Formula  Symmetry  Theory  Result
orthorhombic Ba4Pd3Si5  Pmm2  r2SCAN  largest atomic moment 0.08 μB; magnetisation 0.01 T; size of the spin polarisation at Fermi level 10 %
tetragonal RbN4Br  I4/mmm  HSE06  computed band gap 4.09 eV